DFT results

beta-Si3N4 (P63/m), B on Si's site next to C on Si's site, charge +1, spin 1, about Cs symmetry, nucleus: N with 1 B at 1.61 Å and 1 Si at 1.81 Å, with the most spin / r2SCAN on HSE06 geometries / ¹⁴N quadrupole coupling constant e²qQ/h: -2.89 MHz / ∫(ρ↑ − ρ↓) dV over the atom's Voronoi cell: 1.478 electrons
orthorhombic N2 O1 Si2 (Cmc2_1, orthorhombic), O-on-N antisite (ON), charge 0, spin 1/2, about C1 symmetry, nucleus: N with 3 Si at 1.73 to 1.74 Å, 2.67 Å from the atom with the most spin / r2SCAN on HSE06 geometries (remark: this charge is never the stable one) / ¹⁴N quadrupole coupling constant e²qQ/h: -1.90 MHz / ∫(ρ↑ − ρ↓) dV over the atom's Voronoi cell: 0.057 electrons
wurtzite GaN (P6_3mc, hexagonal), vacancy on the N sublattice (VN), charge 0, spin 1/2, about Cs symmetry, nucleus: N with 4 Ga at 1.94 to 1.95 Å, 3.82 Å from the atom with the most spin, mean of 2 alike / HSE06 (remark: the sign means little, as η is near 1) / ¹⁴N quadrupole coupling constant e²qQ/h: 0.29 MHz / electric field gradient asymmetry parameter: 0.91
w-AlN, vacancy on the N sublattice (VN), charge +2, spin 1/2, about C3v symmetry, nucleus: N with 4 Al at 1.84 to 1.91 Å, 1.84 Å from the atom with the most spin, mean of 3 alike / r2SCAN on HSE06 geometries / ¹⁴N quadrupole coupling constant e²qQ/h: 0.48 MHz / ∫(ρ↑ − ρ↓) dV over the atom's Voronoi cell: 0.033 electrons
BN (F-43m), vacancy of B, charge -1, spin 1, about Cs symmetry, nucleus: N with 4 B at 1.56 to 1.58 Å, 2.44 Å from the atom with the most spin, mean of 2 alike / r2SCAN on HSE06 geometries / ¹⁴N quadrupole coupling constant e²qQ/h: 0.13 MHz / ∫(ρ↑ − ρ↓) dV over the atom's Voronoi cell: 0.040 electrons
baddeleyite-type HfO2, N substitutional on O adjacent to a N substitutional on O (NO–NO), charge +3, spin 1/2, on the O site with 3 Hf at a mean 2.08 Å and the O site with 3 Hf at a mean 2.08 Å, about C1 symmetry, nucleus: N with 1 N at 1.18 Å and 3 Hf at 2.33 to 2.84 Å, part of the defect and with the most spin, mean of 2 alike / r2SCAN on HSE06 geometries / ¹⁴N quadrupole coupling constant e²qQ/h: 3.89 MHz / ∫(ρ↑ − ρ↓) dV over the atom's Voronoi cell: 0.388 electrons
diamond cubic Si, N in an interstitial position adjacent to Ge at a substitutional site (N(i)–Ge(Si)), charge 0, spin 1/2, about Cs symmetry, nucleus: N with 3 Si at 1.73 to 1.77 Å, part of the defect, 1.73 Å from the atom with the most spin / r2SCAN on HSE06 geometries / ¹⁴N quadrupole coupling constant e²qQ/h: -2.39 MHz / ∫(ρ↑ − ρ↓) dV over the atom's Voronoi cell: 0.022 electrons